Computed values

[r²SCAN+D3(BJ)] 3R-tantalum disulfide in No. 160, ultrathin sheet, 4 layers: average nearest-neighbor distance = 2.467 Å, out-of-plane distance between the outermost atoms = 21.50 Å, average interlayer distance d = 6.130 Å
[GGA-PBEsol] In₂GaAlN₄(112̄0) surface in No. 160, 6.7 Å film: average nearest-neighbor distance = 1.943 Å, film thickness t from the outermost nuclear positions = 5.527 Å, separation of the closest pair of atoms = 1.794 Å
[GGA-PBEsol] vacancy-ordered double perovskite cesium tellurium iodide(111) surface, 13.4 Å film: average nearest-neighbor distance = 3.165 Å, film thickness t from the outermost nuclear positions = 10.07 Å, separation of the closest pair of atoms = 2.924 Å
[r²SCAN] Hf2N2Se in P-3m1, (10-11) surface, 11.2 Å film: average nearest-neighbor distance = 2.205 Å, film thickness t from the outermost nuclear positions = 9.969 Å, separation of the closest pair of atoms = 1.959 Å
[LDA] Ni4InSb in P-6m2, (11-20) surface, 6.3 Å film: average nearest-neighbor distance = 2.487 Å, film thickness t from the outermost nuclear positions = 4.808 Å, separation of the closest pair of atoms = 2.439 Å
[GGA-PBE] h-TiAl₂(010) surface, 18.2 Å film: average nearest-neighbor distance = 2.730 Å, film thickness t from the outermost nuclear positions = 16.41 Å, separation of the closest pair of atoms = 2.684 Å
[GGA-PBEsol] PtGe2 in Pnnm, (010) surface, 9.3 Å film: average nearest-neighbor distance = 2.476 Å, film thickness t from the outermost nuclear positions = 7.760 Å, separation of the closest pair of atoms = 2.439 Å
[GGA-PBEsol] nickel arsenide (NiAs), (112̄0) surface slab, about 7 Å thick, with Co for the outermost Ni: average nearest-neighbor distance = 2.291 Å, out-of-plane distance between the outermost atoms = 5.705 Å, substituent–host NN distance in the slab = 2.231 Å